First-principles data

(2×1)-reconstructed Si(100) with OH/H-capped dimers (one of each per dimer, every OH on the same side of the row) after OH→F exchange of 3.4 per nm², removal of one surface atom as SiF2(g), surface area of 1.18 nm² per cell by RPBE//r²SCAN+rVV10 (remark: not checked against measurements; an upper bound) => minimum removal energy over the sites sampled, any ligands coming from the surface 4.30 eV